Computed values

Formula	Space group	System	Theory	Remark	Segregation energy (on the site nearest the fault plane, negative if bound) [eV]	Segregation energy (on the lowest site near the fault, negative if bound) [eV]
Ru (elemental ruthenium)	Fm-3m	W substituting for Ru at the (111) coherent twin boundary	PBEsol on r2SCAN geometries	not checked against measurements; the reference site may not be converged	-0.027	-0.042